DFT results

Calculations on Co2ZrGe2 (I4/mmm) with optB88-vdW (remark: doubtful: it includes the strain energy of another functional's geometry) yield an enthalpy of formation of -0.48 eV atom⁻¹.

Calculations on ordered CdSe0.25Te0.75 (I-42m) with r2SCAN+D3(BJ)-ATM yield an enthalpy of formation of -0.58 eV atom⁻¹.

With r2SCAN, we obtain for Cu4SiP (R-3m) an enthalpy of formation of -0.03 eV atom⁻¹.

With r2SCAN, we obtain for Mn4Al4SiGe3 (I4mm) an enthalpy of formation of -0.23 eV atom⁻¹.

With r2SCAN, we obtain for V2NiCu (P4/mmm) an enthalpy of formation of -0.03 eV atom⁻¹.

With rev-vdW-DF2, we obtain for LiTi2C (R3m) an enthalpy of formation of -0.37 eV atom⁻¹.

With HSE06, we obtain for TiAuIn2 (P4/mmm) an enthalpy of formation of -0.24 eV atom⁻¹.

With PET-OMAD-S+D3(BJ) (machine-learned potential), we obtain for AuC4N3 (Ima2) (remark: doubtful: it relaxed to a cell whose proportions differ from the given one's by over 8%) an enthalpy of formation of 0.59 eV atom⁻¹.